| compound | space group | system | theory | remark | base-10 logarithm of the point-defect diffusivity (cm²/s) at 300 °C for migration within the basal plane |
|---|---|---|---|---|---|
| Pd2Al3 intermetallic | P-3m1 | Vac_Pd defect | r2SCAN + transition-state theory with r2SCAN vibrations | this method missed its lab check on diffusion in compounds | -20.2 |